Calculated properties

a-InGaZnO<sub>4</sub> model prepared by cooling at 270 K/ps, O atom (bonded to 1 Ga and 2 Zn at 1.82 to 1.93 Å), defect-free, melt-quenched sample 1
functional: LAK on r2SCAN geometries
remark: such values missed their lab check; a learned potential made the glass
¹⁷O C_Q: 3.72 MHz